DFT results

compound  symmetry  functional  colour CIELAB (L*)  colour CIELAB (a*)  colour CIELAB (b*)  colour CIELAB (C*)
Li2Mg2PdCuSn2  P-4m2  r2SCAN meta-GGA  74  -3  -12  12
orthorhombic W2CoB2  No. 71  r2SCAN meta-GGA  78  0.00  3  3
orthorhombic La4Pt3Ag  No. 25  r2SCAN meta-GGA  70  2  -2  3
hexagonal Co3GaGe2  No. 191  r2SCAN meta-GGA  75  1  6  6
Cu5Au4  P-1  r2SCAN meta-GGA  83  1  9  9
orthorhombic ErRhGa  No. 62  r2SCAN meta-GGA  78  2  2  3
monoclinic La4GePSe2  No. 10  r²SCAN+rVV10  59  1  -6  6
La2IrPd  Amm2  r2SCAN meta-GGA  79  0.00  2  2
monoclinic La3CTe2  No. 15  r²SCAN+rVV10  63  3  2  4
tetragonal ScRh4  No. 87  r2SCAN meta-GGA  87  1  -2  2
cubic In2Rh2O7  No. 227  r2SCAN meta-GGA  54  -1  -5  5
CaPt3Ge  P4mm  r2SCAN meta-GGA  82  2  2  3